Calculated properties

AuAgHg₂ [Fm-3m], on the lattice of AuAgGa2 by MACE-MPA-0 (machine-learned potential) (remark: without LO-TO splitting) → ω_max(Γ) 137 cm^-1
In₂PAs [R3m] by SevenNet-0 (machine-learned potential) → incompressibility 50 GPa
MgScAlO₄ [R3m], +0.5% biaxial strain in the (0001) plane by LDA (VWN) → calculated band gap 4.06 eV
SnSiGe₂ [P3m1], +3% uniaxial strain along [11-20] by GFN1-xTB (tight binding) → mean atomic volume 25.9 Å³ per atom
NiO₂ (nickel(IV) oxide) [I4/m] by PBE+D3(BJ) → mean atomic volume 10.7 Å³ per atom
ZrO2 [P42/nmc], -1% biaxial strain in the (001) plane by GW (G0W0 from PBE) → calculated band gap 5.65 eV; vs measured: unstrained ZrO2 (tetragonal, P42/nmc): band gap 5.8 eV
NbMoSe₄ [P-6m2], -2.4% biaxial strain in the (0001) plane by GFN1-xTB (tight binding) (remark: doubtful: it relaxed to a cell whose proportions differ from the given one's by over 8%) → DOS near EF (about ±0.2 eV) 0.788 states/eV per atom, strain energy 9.101 meV/atom, direction-averaged in-plane stress σip (positive for tension) -3.417 GPa
Hf3Al3C5 [P63/mmc], +1% biaxial strain in the (0001) plane, other dimensions held by DFT-PBE → mean NN distance 2.148 Å, shortest Hf–neighbor distance in the first coordination shell 2.295 Å, longest Hf bond length in the first coordination shell 2.483 Å
CdGeSe₂ [P4mm] by rVV10 → DOS near EF (about ±0.2 eV) 0.254 states/eV per atom, average electron speed at the Fermi level 4.080 10⁵ m/s
SnSi₄C₅ [R3m] by PET-MAD-S 1.6 (machine-learned potential) → minimum optical phonon frequency ω_min at the Γ point (imaginary modes negative) 104.2 cm^-1
TaCoNiAl [P4mm] by PET-OMat-S (machine-learned potential) → mean atomic volume 13.0 Å³ per atom
MoSeTe [P3m1] by DFT (LDA) (remark: doubtful: it includes the strain energy of another functional's geometry) → formation enthalpy -0.48 eV per atom
CaMgS₂ [R-3m] by DFT-PBEsol → elastic stiffness coefficient c33 125.3 GPa, elastic stiffness coefficient c44 47.47 GPa, Poisson's ratio from the Hill-averaged bulk and shear moduli 0.239, polycrystalline longitudinal sound velocity 6.893 km s⁻¹, aggregate shear-wave velocity VS 4.039 km s⁻¹, elastic-constant Debye temperature TD 492.9 K
HfMo₂N₃ [P-3m1] by r2SCAN+rVV10 → DOS near EF (about ±0.2 eV) 0.468 states/eV per atom
SiGeC₂ [P-6m2], -0.75% biaxial strain in the (10-10) plane by GFN1-xTB (tight binding) → strain energy 1.029 meV/atom, direction-averaged in-plane stress σip (positive for tension) -1.207 GPa
YMoSe₃ [P3m1], +2.4% biaxial strain in the (0001) plane by DFT-PBE → DOS near EF (about ±0.2 eV) 0.522 states/eV per atom, spin polarisation in the vicinity of the Fermi level -31.55 %, largest on-site spin moment 1.262 μB
Cu₂ZnGeTe₄ [I-42m], +2.4% biaxial strain in the (001) plane by PBE+D3(BJ) → strain energy 5.436 meV/atom, direction-averaged in-plane stress σip (positive for tension) 1.289 GPa
wurtzite aluminium arsenide [P6₃mc] by GW (G0W0 from PBE) → calculated minimum direct band gap 2.561 eV; vs measured: AlAs (zincblende, F-43m): smallest direct gap 3.03 eV (300 K, excitonic gap, photoluminescence)
HfTiS₄ [P-3m1] by HSE03 → calculated band gap 0.69 eV
cristobalite-type BAsO4 [I-4], +3% uniaxial strain along [110], other dimensions held by PW91 → calculated band gap 4.29 eV
YInSe₂Cl₂, isolated sheet, on the lattice of YInTe2Cl2 by GLLB-SC → electron band mass 0.60 mₑ
Hf₃TiTe₈, isolated sheet by DFT-PBEsol (remark: doubtful) → DOS near EF (about ±0.2 eV) 0.300 states/eV per atom
In₄GaP₃As₂ [R3m], -2.4% biaxial strain in the (0001) plane by PET-MAD-S 1.6 (machine-learned potential) → strain energy 12.37 meV/atom, direction-averaged in-plane stress σip (positive for tension) -3.330 GPa
BaTiO₃ (barium metatitanate) [Amm2], +2.4% biaxial strain in the (100) plane, other dimensions held by SevenNet-l3i5 (machine-learned potential) → minimum optical phonon frequency ω_min at the Γ point (imaginary modes negative) 72.63 cm^-1